DFT results

Q: What does WC give for a neutral barium interstitial (Ba_i) in tetragonal Ba2CuGa7 in P4mm (supercell size: 30 atoms)?
A: The density of states within about 0.4 eV of the Fermi level is 0.337 states/eV per atom.

Q: What does HSE06 give for neutral antisite tungsten on the arsenic sublattice (W_As) (next to 3 Mo and 1 P) in monoclinic ordered W0.25Mo0.75P1.5As0.5 in Cm (supercell size: 36 atoms)?
A: The density of states within about 0.4 eV of the Fermi level is 0.144 states/eV per atom.

Task: estimate the SCAN+rVV10 result for Pt substituting for Pd (site 2 of 5) in ScNbPd14 in P4/mmm (1 in 28) (remark: doubtful: it includes the strain energy of another functional's geometry).
Answer: substitution energy 0.02 eV

Task: estimate the SevenNet-l3i5 (machine-learned potential) result for the (110) surface of Hf3Mn2Pd in P4/mmm (9.0 Å film).
Answer: surface energy 1.49 J/m²

Q: What does HSE12s give for the orthorhombic MgNiSi (010) surface in Pnma (4.0 Å thick film)?
A: The calculated band gap is 0.00 eV.

Task: estimate the LDA result for the rhombohedral La4In3 (11-20) surface in R-3 (14.6 Å thick film).
Answer: calculated band gap 0.00 eV

Q: What does HSE06 give for the (010) surface of IrIn in C2/m (8.9 Å film)?
A: The work function is 4.62 eV.

Task: estimate the r²SCAN result for silicon on the germanium site (Si_Ge) in monoclinic K2Cu2GeS4 in P2/c (1 in every 4 substituted).
Answer: substitution energy -1.09 eV

Q: What does r²SCAN give for neutral interstitial hydrogen (H_i) in trigonal PdPtSb2 in P-3m1 (supercell size: 36 atoms)?
A: The largest shift of a host atom is 0.176 Å.

Task: estimate the r²SCAN+rVV10 result for the orthorhombic InAl2AsSb2 (010) surface in Imm2 (6.5 Å thick film).
Answer: ionization potential 5.33 eV

Task: estimate the r²SCAN result for the hexagonal TaFeGe (10-10) surface in P-62m (16.1 Å thick film).
Answer: density of states within about 0.2 eV of the Fermi level 0.597 states/eV per atom, spin polarisation near the Fermi level -6.65 % and largest spin moment on one atom 2.877 μB

Task: estimate the r²SCAN+SOC result for carbon on the nitrogen site (C_N) in tetragonal Nb8N in P42/mnm (1 in every 4 substituted).
Answer: density of states within about 0.4 eV of the Fermi level 0.898 states/eV per atom

Task: estimate the PBEsol result for the cubic YScZnIn (110) surface in F-43m (7.5 Å thick film).
Answer: density of states within about 0.2 eV of the Fermi level 1.054 states/eV per atom

Task: estimate the r²SCAN+SOC result for the cubic MgAgBi (110) surface in F-43m (16.4 Å thick film) (remark: doubtful: it includes the strain energy of another functional's geometry).
Answer: surface energy 0.53 J/m²

Q: What does r²SCAN+D3(BJ) give for a neutral vacancy on the fluorine sublattice (V_F) (site 5 of 6) in triclinic BaBi2F12 in P-1 (30-site supercell, all Δμ = 0 relative to the elemental phases) (remark: doubtful: a label or description may not fit the structure that was computed)?
A: The formation energy is 2.40 eV.

Task: estimate the rev-vdW-DF2 result for niobium on the hafnium site (Nb_Hf) (14-fold site) in tetragonal Hf5Fe2Au in I4/mcm (1 in every 20 substituted).
Answer: density of states within about 0.4 eV of the Fermi level 0.936 states/eV per atom

Task: estimate the PBEsol result for bromine on the oxygen site (Br_O) (site 5 of 5) in monoclinic BaIrO3 in C2/c (1 in every 18 substituted).
Answer: substitution energy 2.83 eV

Task: estimate the LDA result for monoclinic Sr4Mg2BiP3 in Cm (remark: doubtful: it includes the strain energy of another functional's geometry).
Answer: energy of mixing from Sr2MgBi2 and Sr2MgP2 in the Cmc21 structure 17.81 meV/atom

Q: What does r²SCAN give for orthorhombic PbCd4SeTe4 in Fmmm?
A: The calculated band gap is 0.00 eV.

Q: What does PBEsol give for a neutral vacancy on the gallium sublattice (V_Ga) (12-fold site) in tetragonal AgGa6 in P4/mmm (supercell size: 28 atoms)?
A: The density of states within about 0.4 eV of the Fermi level is 0.378 states/eV per atom.

Task: estimate the PBEsol result for Pt4As7N in R3.
Answer: formation energy -0.30 eV per atom

Q: What does HSE06 give for the (110) surface of Zr5TaZn4 in P4/mmm (9.4 Å film)?
A: The calculated band gap is 0.00 eV.

Task: estimate the PBEsol result for neutral interstitial hydrogen (H_i) in tetragonal FeNi7 in I4/mmm (nickel-rich, 32 atoms/cell).
Answer: formation energy -0.17 eV

Task: estimate the HSE06 result for rhombohedral AuGaS2 in R-3m.
Answer: calculated band gap 1.56 eV